Simulation summary

- LaY5Al6 in Immm, orthorhombic: r2SCAN states at the Fermi level per eV per atom of its element (La 5d) 0.50, states at the Fermi level per eV per atom of its element (La 4f) 0.097, states at the Fermi level per eV per atom of its element (Y 4d) 0.43, states at the Fermi level per eV per atom of its element (Al 3p) 0.17